Calculated properties

| formula | system | method | remark | result |
|---|---|---|---|---|
| gaseous TaCl4(hfac) | name: tetrachloro(hexafluoroacetylacetonato)tantalum | G0W0@ωB97X-D3(BJ)//ωB97X-D3(BJ) | not checked against measurements | BE of occupied level 13 (levels counted from the highest, degeneracies grouped) 14.5 eV; BE of occupied level 14 (levels counted from the highest, degeneracies grouped) 15.6 eV; BE of occupied level 15 (levels counted from the highest, degeneracies grouped) 16.1 eV; BE of occupied level 16 (levels counted from the highest, degeneracies grouped) 16.5 eV; BE of occupied level 17 (levels counted from the highest, degeneracies grouped) 16.6 eV; BE of occupied level 18 (levels counted from the highest, degeneracies grouped) 17.1 eV |
| gaseous SnEt2Cl | name: chlorodiethyltin | G0W0@ωB97X-D3(BJ)//ωB97X-D3(BJ) | not checked against measurements | BE of occupied level 13 (levels counted from the highest, degeneracies grouped) 15.9 eV; BE of occupied level 14 (levels counted from the highest, degeneracies grouped) 20.3 eV; BE of occupied level 15 (levels counted from the highest, degeneracies grouped) 24.0 eV; BE of occupied level 16 (levels counted from the highest, degeneracies grouped) 24.1 eV; BE of occupied level 17 (levels counted from the highest, degeneracies grouped) 24.1 eV |
| gaseous Hf(EtCp)(NMe2)2 | name: bis(dimethylamido)(ethylcyclopentadienyl)hafnium | G0W0@ωB97X-D3(BJ)//ωB97X-D3(BJ) | not checked against measurements | BE of occupied level 13 (levels counted from the highest, degeneracies grouped) 14.5 eV; BE of occupied level 14 (levels counted from the highest, degeneracies grouped) 14.7 eV; BE of occupied level 15 (levels counted from the highest, degeneracies grouped) 15.1 eV; BE of occupied level 16 (levels counted from the highest, degeneracies grouped) 15.6 eV; BE of occupied level 17 (levels counted from the highest, degeneracies grouped) 16.7 eV; BE of occupied level 18 (levels counted from the highest, degeneracies grouped) 17.6 eV |
| gaseous GeCl3(NC4H8) | name: trichloro(pyrrolidino)germane | G0W0@ωB97X-D3(BJ)//ωB97X-D3(BJ) | - | BE of occupied level 13 (levels counted from the highest, degeneracies grouped) 15.5 eV; BE of occupied level 14 (levels counted from the highest, degeneracies grouped) 16.3 eV; BE of occupied level 15 (levels counted from the highest, degeneracies grouped) 17.0 eV; BE of occupied level 16 (levels counted from the highest, degeneracies grouped) 18.3 eV; BE of occupied level 17 (levels counted from the highest, degeneracies grouped) 19.8 eV |